Simulation summary

Calculations on the gas-phase reaction Al(MeCp)I2 → Al(MeCp)I + I with PBE0-D3(BJ) (remark: not checked against measurements) yield an enthalpy change for the reaction at 298 K of 306.9 kJ mol⁻¹ and a reaction entropy at 298 K and 1 bar of 134 J/(mol K).

Calculations on the gas-phase reaction BH2N(CH3)2 → BH2NCH3 + CH3 with r²SCAN+rVV10//PBE0-D3(BJ) (remark: not checked against measurements) yield an enthalpy change for the reaction at 298 K of 330.0 kJ mol⁻¹.

With PW6B95-D3(BJ)//ωB97X-D3(BJ), we obtain for the gas-phase protolysis Ir(MeCp)(cod) + HCl → Ir(cod)Cl + MeCpH (MeCpH: 1-methylcyclopentadiene, cod: 1,5-cyclooctadiene) (remark: the same calculation in ωB97M-V missed its lab check on transition metals' reaction enthalpies) a molar reaction enthalpy ΔrH at T = 298 K of 101.6 kJ mol⁻¹.

With r²SCAN-D4//ωB97X-D3(BJ), we obtain for the gas-phase abstraction SiH2(CH3)2 + OH → SiH(CH3)2 + H2O a molar reaction enthalpy ΔrH at T = 298 K of -104.5 kJ mol⁻¹.

Calculations on gas-phase abstraction from CoCl2 by atomic hydrogen to form CoCl and HCl with ωB97M-V//ωB97X-D3(BJ) (remark: this method missed its lab check on transition metals' reaction enthalpies) yield a molar reaction enthalpy ΔrH at T = 298 K of -39.9 kJ mol⁻¹, a ΔG_rxn (100 °C, 1 bar) of -51.7 kJ mol⁻¹, a ΔG_rxn (200 °C, 1 bar) of -55.1 kJ mol⁻¹, a ΔG_rxn (300 °C, 1 bar) of -58.3 kJ mol⁻¹ and a ΔG_rxn (400 °C, 1 bar) of -61.3 kJ mol⁻¹.

With r²SCAN-D4//PBE0-D3(BJ), we obtain for the gas-phase reaction SiCl(CH3)3 → Si(CH2)(CH3)2 + HCl (remark: not checked against measurements) an enthalpy change for the reaction at 298 K of 327.4 kJ mol⁻¹.

With RPBE//PBE0-D3(BJ), we obtain for the gas-phase reaction CH3NCH2 → CH2NCH2 + H (remark: not checked against measurements) an enthalpy change for the reaction at 298 K of 338.4 kJ mol⁻¹.

With ωB97M-V//PBE0-D3(BJ), we obtain for the gas-phase reaction MoH2Cp2 → MoHCp2 + H (remark: not checked against measurements) an enthalpy change for the reaction at 298 K of 275.5 kJ mol⁻¹.

With ωB97M(2)//PBE0-D3(BJ), we obtain for the gas-phase reaction Si(OEt)4 + H2S → Si(OEt)3(SH) + EtOH (remark: not checked against measurements) a ΔH(298 K) of reaction of 57.4 kJ mol⁻¹.

Calculations on the gas-phase reaction Sc(NEtMe)3 → ScH(NEtMe)2 + MeN=CHMe with CCSD(T)//PBE0-D3(BJ) (remark: not checked against measurements) yield a ΔH(298 K) of reaction of 189.5 kJ mol⁻¹.

Calculations on the gas-phase reaction cyclo[CH(CH3)CH2CH2CH2CH2] → cyclo[C(CH3)CH2CH2CH2CH] + H2 with PBE0-D3(BJ) (remark: not checked against measurements) yield an enthalpy change for the reaction at 298 K of 114.3 kJ mol⁻¹ and a reaction entropy at 298 K and 1 bar of 127 J/(mol K).

Calculations on the gas-phase ligand exchange RuF5 + AlH(CH3)2 → RuHF4 + Al(CH3)2F with PBE0-D3(BJ)//ωB97X-D3(BJ) (remark: not checked against measurements) yield a molar reaction enthalpy ΔrH at T = 298 K of -277.0 kJ mol⁻¹.